Ag2SrBr4 (C2/m)
functional: r2SCAN+rVV10
electrons per atom (filled shells, Ag 4d): 9.9
band centre from the valence band top (filled shells, Ag 4d): -2.06 eV
electrons per atom (filled shells, Br 4p): 5.7
band centre from the valence band top (filled shells, Br 4p): -1.96 eV

AuAgPd2Sc4 (R-3m)
functional: DFT-r2SCAN
shear modulus: 32.4 GPa
Young's modulus: 88.6 GPa
Poisson ratio: 0.37
density: 7.73 g/cm³
hydrostatic bulk modulus: 111 GPa
universal anisotropy index: 0.12

PaLiNS (R-3m)
functional: DFT-r2SCAN
nearest neighbours (Pa–N): 2.25 Å
nearest neighbours (Li–S): 2.39 Å

BaCr2O4 (Pmmn)
functional: r2SCAN+U
shear modulus: 50.9 GPa
Young's modulus: 135 GPa
Poisson ratio: 0.33
density: 5.37 g/cm³
hydrostatic bulk modulus: 128 GPa
universal anisotropy index: 3.1
experiment: BaCr2O4 (orthorhombic): density 4.9 g/cm³

PaSe2S (P21/m)
functional: r2SCAN+rVV10
electrons per atom (filled shells, Pa 6d): 2.7
electrons per atom (filled shells, Pa 5f): 1.6
band centre from the Fermi level (filled shells, Pa 5f): -2.14 eV
electrons per atom (filled shells, Se 4p): 4.1
band centre from the Fermi level (filled shells, Se 4p): -3.09 eV
electrons per atom (filled shells, S 3p): 4.3

SnMgTeO6 (P321)
functional: DFT-r2SCAN
bulk modulus: 150 GPa

Ti4VAl3 (Pmma)
functional: DFT-r2SCAN
mean Bader charge (Ti): 0.74 e
mean Bader charge (V): -0.33 e
mean Bader charge (Al): -0.88 e

PuBe2RbCl8 (R-3)
functional: r2SCAN+rVV10 shifted to the HSE06 gap
onset of direct absorption at 1 per μm: 4.91 eV
theoretical onset above band gap: 1.28 eV
onset of direct absorption at 10 per μm: 6.17 eV
direct absorption at 589 nm: 0.00 per μm
efficiency of an ideal solar cell 0.5 μm thick by direct absorption: 0.1 %